DFT results

1. α-cristobalite SiO2(101) surface with 4.9 single silanol groups per nm², band of the C-N stretch of N bonded to C and Mo (mixed with the Mo-N stretch of N bonded to C and Mo; the higher in wavenumber of 2 such; one mode per cell) at the reacting site after the step O-H* + Mo(NtBu)2(NMe2)2 → O-Mo(NtBu)2(NMe2)* + HNMe2, cell covering 1.6 square nanometres: rev-vdW-DF2 (remark: not checked against measurements; the product may have lower forms) per-cell infrared absorption intensity for light polarized normal to the surface 4.0 km/mol